Calculated properties

| Compound | Space group | Case | Functional | Remark | Result | experiment |
|---|---|---|---|---|---|---|
| silver gold selenide Ag3AuSe2 | R32 | - | r2SCAN meta-GGA | - | lattice parameter a 7.377 angstrom; cell parameter along the c axis 8.517 angstrom; ρ 8.421 g/cm3; avg. NN distance rNN 2.641 angstrom; average distance d_avg from Se to the 7 nearest atoms 2.769 angstrom | Ag3AuSe2 (fischesserite, I4132): density = 9.05 g/cm³ (calculated from X-ray cell) |
| Mg3CdSSeTe2 | Cm | at p = 1 GPa | r2SCAN meta-GGA | - | lattice parameter a 8.692 angstrom; b-axis length 8.682 angstrom; cell parameter along the c axis 7.473 angstrom; ρ 3.991 g/cm3; avg. NN distance rNN 2.567 angstrom; shortest center-to-vertex distance in the Mg coordination polyhedron 2.462 angstrom | - |
| calcium magnesium telluride CaMgTe2 | R-3m | - | r2SCAN meta-GGA | - | lattice parameter a 4.355 angstrom; cell parameter along the c axis 21.43 angstrom; ρ 4.522 g/cm3; avg. NN distance rNN 3.045 angstrom | - |
| AgBO2 | Cc | - | r2SCAN meta-GGA | doubtful: two programs disagree under PBEsol | lattice parameter a 4.278 angstrom | - |
| Sr-Ca-Cu-Al compound SrCaCuAl | Cm | - | r2SCAN meta-GGA | - | lattice parameter a 7.553 angstrom; b-axis length 4.363 angstrom; cell parameter along the c axis 8.088 angstrom; ρ 2.861 g/cm3; avg. NN distance rNN 2.865 angstrom; average distance d_avg from Cu to the 3 nearest atoms 2.518 angstrom | - |
| titanium platinum selenide TiPt2Se6 | P-3m1 | at p = 8 GPa | r²SCAN+D3(BJ) | - | lattice parameter a 3.616 angstrom; cell parameter along the c axis 15.03 angstrom; ρ 8.893 g/cm3; avg. NN distance rNN 2.493 angstrom | - |
| KBa2BiO5 | Immm | -3% biaxial strain in the (010) plane | r2SCAN meta-GGA | - | lattice parameter a 4.152 angstrom; b-axis length 6.648 angstrom; cell parameter along the c axis 11.85 angstrom; ρ 6.118 g/cm3; avg. NN distance rNN 2.311 angstrom; shortest center-to-vertex distance in the K coordination polyhedron 3.188 angstrom | - |
| MgCN2 | Pnma | at 6 GPa | r2SCAN meta-GGA | - | lattice parameter a 10.60 angstrom; b-axis length 3.181 angstrom; cell parameter along the c axis 4.703 angstrom; ρ 2.694 g/cm3; avg. NN distance rNN 1.451 angstrom; shortest center-to-vertex distance in the N coordination polyhedron 1.218 angstrom | - |
| Sc-Zr-Ga compound ScZrGa4 | F-43m | - | r2SCAN meta-GGA | - | lattice parameter a 7.427 angstrom; ρ 6.731 g/cm3; avg. NN distance rNN 2.777 angstrom | - |
| Ba4As2HBr | R-3m | +1.5% (0001) biaxial strain | r2SCAN meta-GGA | - | lattice parameter a 4.828 angstrom; cell parameter along the c axis 42.33 angstrom; ρ 4.547 g/cm3; avg. NN distance rNN 3.257 angstrom; shortest center-to-vertex distance in the Br coordination polyhedron 3.551 angstrom; maximum first-shell Br–neighbour separation r_max 3.551 angstrom | - |
| BSeCl | Amm2 | uniaxial [010] strain of +1% | HSE06+D3 | - | lattice parameter a 3.202 angstrom; b-axis length 7.641 angstrom; cell parameter along the c axis 6.504 angstrom; ρ 2.613 g/cm3; avg. NN distance rNN 1.799 angstrom; shortest center-to-vertex distance in the Se coordination polyhedron 1.961 angstrom | - |
| palladium silicide Pd2Si3 | P6_3/mmc | - | r2SCAN meta-GGA | - | lattice parameter a 3.861 angstrom; cell parameter along the c axis 12.19 angstrom; ρ 6.268 g/cm3; avg. NN distance rNN 2.462 angstrom; shortest center-to-vertex distance in the Si coordination polyhedron 2.428 angstrom; maximum first-shell Si–neighbour separation r_max 2.643 angstrom | - |